Computed values

r²SCAN run on amorphous In-Ga-O with In:Ga = 1:1, O atom (bonded to 1 In and 2 Ga; 3.89 Å from the defect) at interstitial H (charge -1; as a hydroxyl; nearest metals In at 2.6 Å, In at 2.7 Å, Ga at 2.8 Å, In at 2.8 Å and In at 3.0 Å) (remark: not checked against measurements; a learned potential made the glass; the structure isn't a minimum in HSE06; metals trap two of the electrons, and in HSE06 such forms are almost never as stable as charge +1; includes a lasting rearrangement of the glass; without the cell's charged background, about 0.2 eV higher per unit of positive charge; with the core hole its sign may differ) finished: O 1s binding energy shift without final-state effects, relative to the O average in the defect-free film = -0.52 eV, initial-state contribution to the O 1s binding energy shift, referenced to the same atom with no defect present = -0.07 eV